{"formula": "InGaAs2", "case": "recoiling Ga atom, CuAu-ordered zinc blende structure, bonded to 4 As, 144-atom cell at 0 K, kicked along [0.32 -1 -0.62], 23° from pointing at a bonded neighbour, on a line that passes 1.0 Å from the As atom 2.3 Å ahead", "xc": "r2SCAN molecular dynamics", "greatest kinetic energy of any other atom (after a recoil of 20.6 eV) [eV]": 9.4, "greatest kinetic energy of any other atom (after a recoil of 22.6 eV) [eV]": 10.2, "greatest kinetic energy of any other atom (after a recoil of 24.8 eV) [eV]": 11.0}
{"formula": "hafnium oxide (HfO2)", "case": "Hf primary knock-on atom (PKA), monoclinic baddeleyite, a < b < c, β = 99°, bonded to 7 O, 192-atom supercell at 0 K, recoil along [-0.6 -0.44 1], 25° from pointing at a bonded neighbour, impact parameter 0.9 Å to the O atom 2.0 Å ahead", "xc": "r2SCAN molecular dynamics", "greatest kinetic energy of any other atom (after a recoil of 11.9 eV) [eV]": 1.9, "greatest kinetic energy of any other atom (after a recoil of 14.3 eV) [eV]": 2.3, "greatest kinetic energy of any other atom (after a recoil of 15.7 eV) [eV]": 2.6, "greatest kinetic energy of any other atom (after a recoil of 20.6 eV) [eV]": 3.7, "greatest kinetic energy of any other atom (after a recoil of 24.8 eV) [eV]": 4.7, "greatest kinetic energy of any other atom (after a recoil of 29.7 eV) [eV]": 6.0}